Tl2In10Ge3Te19 (space group C2) by DFT-HSE06 → theoretical bandgap 1.54 eV
AgIn2AlO5 (silver indium aluminum oxide) (space group P-6m2) by DFT-HSE06 → theoretical bandgap 2.37 eV
BaSbAs (space group Pm) by DFT-HSE06 → theoretical bandgap 0.00 eV
LiNbO3-type ZnSnO3 (space group R3c) by DFT-HSE06 → theoretical bandgap 3.13 eV [measured: band gap = 3.4 eV]
Zn2BeSe3 (zinc beryllium selenide) (space group Cmc21) by DD-RSH-CAM with spin-orbit coupling → theoretical bandgap 3.75 eV
Ag2Cd3SiSe6 (space group Cc) by DFT-HSE06 → theoretical bandgap 1.31 eV
Sr3Pb2Ti6SnO18 (space group Cm) by DFT-HSE06 → theoretical bandgap 2.82 eV
FrH (space group Pm-3m) by DFT-r2SCAN → theoretical bandgap 2.86 eV
BiZr3Te2 (bismuth zirconium telluride) (space group P-62m) by DFT-r2SCAN → theoretical bandgap 0.00 eV
Zn5O4S (space group P63/mmc) by DFT-r2SCAN → theoretical bandgap 0.00 eV
CsYO2 (space group R-3m) by DFT-HSE06 → theoretical bandgap 4.00 eV
LiSbP2S6 (space group R3) by DD-r2SCANH with spin-orbit coupling → theoretical bandgap 2.56 eV